{"formula": "Ge3Si", "sg": "P3m1", "case": "(0001) in-plane biaxial strain of +0.75%", "xc": "GGA-PBEsol", "remark": "without LO-TO splitting", "highest phonon wavenumber at q = 0 (without LO–TO splitting) [1/cm]": 390}
{"formula": "Li3SI", "sg": "R3", "xc": "PET-MAD-S 1.6 (machine-learned potential)", "remark": "without LO-TO splitting", "highest phonon wavenumber at q = 0 (without LO–TO splitting) [1/cm]": 461}
{"formula": "GaAlAsSb", "sg": "R3m", "xc": "GGA-PBE", "remark": "without LO-TO splitting", "highest phonon wavenumber at q = 0 (without LO–TO splitting) [1/cm]": 314}
{"formula": "AuInF4", "sg": "Cmmm", "xc": "PBE+D3(BJ)", "remark": "without LO-TO splitting", "highest phonon wavenumber at q = 0 (without LO–TO splitting) [1/cm]": 445}